DFT results

At the SevenNet-l3i5 (machine-learned potential) level, CaCP2 in R-3m (remark: doubtful: it relaxed to a cell whose proportions differ from the given one's by over 8%) shows a Hill shear modulus of 7.81 GPa, an isotropic Young's modulus in the Voigt–Reuss–Hill (VRH) scheme of 22.02 GPa, a C$_{11}$ of 50.64 GPa, a C$_{12}$ of 36.10 GPa, a C$_{13}$ of 30.79 GPa and a C$_{33}$ of 75.01 GPa.